DFT results

With PBEsol, we obtain for BaPdH6 (space group R-3m) a bulk modulus of 33 GPa.
With PBEsol, we obtain for Ag2TlGaSSe3 (space group P1) a volume of 25.4 Å³ per atom.